Experimentally, Yb (Fm-3m) has a bulk modulus of 13.3 GPa (298 K, isothermal). r²SCAN predicts that ytterbium (No. 229) has a bulk modulus of 22 GPa.

r2SCAN+rVV10 predicts that Ga$_{2}$TeS$_{4}$ (No. 87) has a bulk modulus of 29 GPa.